When Bi4HgSeS6 [C2/m] is calculated with r2SCAN+rVV10 shifted to the HSE06 gap, the principal index of refraction at λ = 589 nm with vibration direction 32° from c is 3.92, the n (λ = 589 nm, E at 15° to a) is 4.43 and the nb(589 nm) is 4.99.